First-principles data

Task: estimate the r2SCAN result for TiAl [P4/mmm] (L10 structure, under a constant hydrostatic tension of 2 GPa, in tension along [001], other stresses relaxed, stress and strain counted from the hydrostatic state) (remark: past the first instability in r2SCAN).
Answer: shortest Ti-Al distance (among the unstrained crystal's neighbours, at the highest stress) 3.35 Å, longest Ti-Al distance (among the unstrained crystal's neighbours, at the highest stress) 3.35 Å, shortest Ti-Ti distance (among the unstrained crystal's neighbours, at the highest stress) 2.68 Å, longest Ti-Ti distance (among the unstrained crystal's neighbours, at the highest stress) 2.68 Å, shortest Al-Al distance (among the unstrained crystal's neighbours, at the highest stress) 2.68 Å and longest Al-Al distance (among the unstrained crystal's neighbours, at the highest stress) 2.68 Å

Q: What does PBEsol on HSE06 geometries give for a substitutional titanium impurity at the hafnium site neighboring the oxygen self-interstitial in HfO₂ [Pca2₁, #29] (charge -1, spin 1/2, about C1 symmetry, nucleus: Hf with 8 O at 2.08 to 2.46 Å, 2.09 Å from the atom with the most spin) (remark: this charge is never the stable one; the electron may be partly the host's own)?
A: The net spin on the atom (in its Voronoi cell) is -0.008 electrons.

Task: estimate the PBEsol on rescaled r²SCAN geometries result for B bound to the Hf vacancy in HfC [Fm3̄m, #225] (B in 4-fold C coordination, displaced host C, vacancy-formation cost included, B referenced to its α-rhombohedral phase, removed Hf to elemental Hf) (remark: not checked against measurements).
Answer: solution energy (without zero-point energy) 6.57 eV

Q: What does RPBE-D3//r²SCAN+rVV10 give for SiMe4 adsorbed on bare bixbyite In2O3(111) (coverage 0.56 per nm², reacted: split into SiC3H9 (on O) and CH3 (on O), 1 Si-C bond opened) (remark: not checked against measurements; electrons probably enter the slab's conduction band, so it's sensitive to the cell and method; other products may be lower)?
A: The reactive adsorption energy from the gas (negative if exothermic) is -0.77 eV.